Calculations on O-vacancy defect near the interface between GeO2 and Ge(001) (2.1 Å into the amorphous GeO2 from interface 1, total charge 0, reaction: Ge-Ge + HF → Ge-F + H-Ge) with HISS + transition-state theory with a kT/h prefactor (remark: one path at one site in one model; not checked against measurements) yield a log10 of the backward rate constant in s⁻¹, including ZPE correction, at 125 °C of -8.1 and a log10 of the backward rate constant in s⁻¹, including ZPE correction, at 400 °C of 0.7.
Calculations on a singly coordinated O bonded to one Al near the a-Al2O3/monolayer MoS2 interface (0.9 Å into the amorphous Al2O3 from interface 2, total charge 0, reaction: O-H → bare O + H on a nearby anion) with HSE06+D3(BJ) + transition-state theory with a kT/h prefactor (remark: one path at one site in one model; the atom ends bonded to another, not bare; a route with other bond changes is lower; not checked against measurements) yield a log10 of the backward rate constant in s⁻¹, including ZPE correction, at 125 °C of 9.8 and a log10 of the backward rate constant in s⁻¹, including ZPE correction, at 400 °C of 11.3.
With RPBE + transition-state theory with a kT/h prefactor, we obtain for a gallium dangling bond back-bonded to three arsenic atoms near the interface of HfO2 with the (110) surface of GaAs (1.0 Å into the GaAs from interface 2, the lower (110) face of GaAs against HfO2, total charge 0, reaction: Ga• + H2O → Ga-OH + H) (remark: one path at one site in one model; the released atom ends up bonded, not free; not checked against measurements) a log10 of the backward rate constant in s⁻¹, including ZPE correction, at 125 °C of 6.7 and a log10 of the backward rate constant in s⁻¹, including ZPE correction, at 400 °C of 9.5.
Calculations on an In dangling bond (backed by two As and one O) near the interface of HfO2 on In-terminated InAs(001) (0.3 Å into the InAs from interface 1, the upper cation-terminated (001) face of InAs against HfO2, total charge 0, reaction: In• + NH3 → In-NH2 + H) with HISS + transition-state theory with a kT/h prefactor (remark: one path at one site in one model; the released atom ends up bonded, not free; not checked against measurements) yield a log10 of the backward rate constant in s⁻¹, including ZPE correction, at 125 °C of 1.0 and a log10 of the backward rate constant in s⁻¹, including ZPE correction, at 400 °C of 6.1.